We ran PBEsol on HSE06 geometries on W at an interstitial site in alpha-aluminum(III) oxide (charge +2, spin 1, about S6 symmetry, nucleus: O with 4 Al at 1.86 to 2.00 Å, 3.3 Å from the atom with the most spin, mean of 6 alike) and found that its isotropic ¹⁷O hyperfine coupling a is 0.29 MHz, its axial ¹⁷O hyperfine coupling b (A∥ = a + 2b) is -0.21 MHz, its quadrupole coupling eQVzz/h of ¹⁷O is 2.18 MHz and its net spin on the atom (in its Voronoi cell) is 0.003 electrons.